DFT results

compound & symmetry & system & functional & result \\
\hline
Fe$_8$Co & No. 139 & - & PBEsol & magnetic moment per atom 2.20 Bohr magnetons per atom \\
V$_3$Cr(110) slab & No. 123 & 8.2 Å film & PBEsol & theoretical band gap 0.00 eV \\